First-principles data

rev-vdW-DF2 run on TeSe₂ (#12), -1.5% biaxial strain in the (100) plane finished: distance from Se to its farthest first-shell neighbor = 2.412 Å
SCAN run on TaRh (P4/nmm) finished: density of states within about 0.2 eV of the Fermi energy = 0.755 states/eV per atom, avg. Fermi velocity vF = 3.706 10⁵ m/s
PET-MAD-S 1.6 (machine-learned potential) run on CaAlIn₅ (#123) finished: B0 = 39 GPa
r2SCAN run on Ga₂AlSb₃ (#119), +1.2% uniaxial strain along [100] finished: c-axis lattice parameter = 18.32 Å, density ρ = 5.025 g/cc, average nearest-neighbor distance = 2.665 Å, shortest Sb–neighbor distance in the first coordination shell = 2.659 Å, distance from Sb to its farthest first-shell neighbor = 2.680 Å, average lateral strain = -0.278 %
r2SCAN run on Cu₂InAlS₄ (#121) finished: harmonic average of the effective mass of holes over crystal directions = 0.529 m_0
MACE-MPA-0 (machine-learned potential) run on Sc2In2O (R-3m) finished: volume per atom = 19.0 Å3/atom
SevenNet-l3i5 (machine-learned potential) run on AuAlSe₂ (#122) (remark: without LO-TO splitting) finished: highest-frequency Γ mode without LO–TO splitting = 290 cm-1
PBEsol run on Y₃Sc₂InN₆ (#12), +2.4% uniaxial strain along [010] finished: volume per atom = 13.2 Å3/atom
PET-MAD-S 1.6+D3(BJ) (machine-learned potential) run on SrPdBr₆ (#148) finished: B0 = 29 GPa
PBEsol run on MgPbSn₂Te₄ (#10), +3% biaxial strain in the (001) plane (remark: without LO-TO splitting) finished: highest-frequency Γ mode without LO–TO splitting = 157 cm-1
PBEsol run on GaAlP₂ (#115) finished: volume per atom = 20.3 Å3/atom
optB88-vdW run on BaZnGe (#194), +2.4% biaxial strain in the (0001) plane finished: computed bandgap energy = 0.00 eV